compound; symmetry; case; functional; remark; result
GaLiTe₂; -; 2D sheet, in the InGaTe₂ lattice; PBEsol; -; density of states within about 0.2 eV of the Fermi level 0.806 states/eV per atom
Co3PdGeSi3; Pm; on the lattice of Pt3PdGeSi3; PBEsol; -; density of states within about 0.2 eV of the Fermi level 0.511 states/eV per atom
Bi₃Sn₅; R3m, no. 160; -; PBE+D3; -; density of states within about 0.2 eV of the Fermi level 0.499 states/eV per atom
Ge3C; P3m1; -; PBEsol; -; density of states within about 0.2 eV of the Fermi level 0.195 states/eV per atom
A15 V3Ga; Pm-3n; -; PBE; -; density of states within about 0.2 eV of the Fermi level 1.814 states/eV per atom
Ti3V2N5; R-3m; at 10 GPa; WC; doubtful; density of states within about 0.2 eV of the Fermi level 0.489 states/eV per atom
Ag5CuGaSn; Pmm2; at 7.5 GPa; PBEsol; -; density of states within about 0.2 eV of the Fermi level 0.268 states/eV per atom
AlAs₂Ti; P4̄m2, no. 115; -; BLYP; -; "density of states within about 0.2 eV of the Fermi level 0.858 states/eV per atom; mean Fermi velocity 1.700 10⁵ m/s; spin polarisation near the Fermi level 88.92 %; largest spin moment on one atom 0.873 μB"
O₅Ti₄; I4/m, no. 87; -; GFN1-xTB (tight binding); -; density of states within about 0.2 eV of the Fermi level 1.949 states/eV per atom
NbO₄Zr; P4/mmm, no. 123; +2.25% shear, axes [110] and [001]; optB88-vdW; -; density of states within about 0.2 eV of the Fermi level 0.726 states/eV per atom
GaS₄V; Cmmm, no. 65; pressure: 10 GPa; r2SCAN; -; density of states within about 0.2 eV of the Fermi level 0.323 states/eV per atom
C₂NNbW₂; P3m1, no. 156; ε_biax = +2% in the (0001) plane; LDA; -; "density of states within about 0.2 eV of the Fermi level 0.243 states/eV per atom; energy relative to the unstrained cell 21.19 meV/atom; mean in-plane stress, positive in tension 16.05 GPa"
AlSb; Cmcm, no. 63; uniaxially strained by -1.5% along [010]; r2SCAN+D3(BJ)+SOC; -; "density of states within about 0.2 eV of the Fermi level 0.370 states/eV per atom; energy relative to the unstrained cell 0.408 meV/atom; uniaxial stress, positive in tension -0.350 GPa"
rocksalt NTm; -; -; LDA; not the ground state; "density of states within about 0.2 eV of the Fermi level 2.163 states/eV per atom; mean Fermi velocity 1.078 10⁵ m/s; spin polarisation near the Fermi level -96.80 %; largest spin moment on one atom 1.778 μB"
C₂Ge₃Si₃Zr₂; R3m, no. 160; -; r2SCAN; -; density of states within about 0.2 eV of the Fermi level 0.533 states/eV per atom
Ba₂FeNbO₆; P4/mmm, no. 123; ε_biax = -3% in the (110) plane; r2SCAN+rVV10; not the ground state; "density of states within about 0.2 eV of the Fermi level 0.130 states/eV per atom; spin polarisation near the Fermi level -37.87 %; largest spin moment on one atom 3.981 μB"